Computed values

At the r2SCAN+rVV10 level, NbVW<sub>2</sub>S<sub>8</sub> in Pmm2 shows a d ln M/d ln V of 2.05 and a bulk modulus −V(∂P/∂V) of 41.6 GPa.